DFT results

LaAuO2 (lanthanum gold oxide) (space group R-3m, No. 166) was studied in DFT-PBE (remark: doubtful), where its minimum interatomic distance equals 2.024 Å.

CoAuSe4 (cobalt gold selenide) (space group P21/c, No. 14) was studied in DFT-PBE, where its minimum interatomic distance equals 2.402 Å.

ordered BiSbSe0.5Te2.5 (space group Cm, No. 8) was studied in DFT-PBEsol, where its minimum interatomic distance equals 2.770 Å.

Within DFT-PBEsol, Si2CGe (space group Cm) is found to have a minimum interatomic distance of 1.898 Å.

PdNiSi2 (palladium nickel silicide) (space group P21, No. 4) was studied in DFT-PBEsol, where its minimum interatomic distance equals 2.395 Å.

ordered Ga0.25Al0.75P0.25As0.75 (space group Cm, No. 8) was studied in DFT-PBE, where its minimum interatomic distance equals 2.393 Å.

ordered Ga0.5Al0.5 (space group Cm, No. 8) was studied in DFT-PBEsol, where its minimum interatomic distance equals 2.829 Å.

HfZr2N3 (space group C2/m) was studied in DFT-PBEsol, where its minimum interatomic distance equals 2.238 Å.

Sr2InSbN4 (space group C2/m, No. 12) was studied in DFT-PBE, where its minimum interatomic distance equals 2.182 Å.

Within DFT-r2SCAN, Li3AlGa2S3Se3 (space group Cm, No. 8) is found to have a minimum interatomic distance of 2.449 Å.

scandium aluminate (space group C2/m, No. 12) was studied in DFT-PBE, where its minimum interatomic distance equals 1.807 Å.

Ge2SiC (space group Cm) was studied in DFT-PBEsol, where its minimum interatomic distance equals 1.817 Å.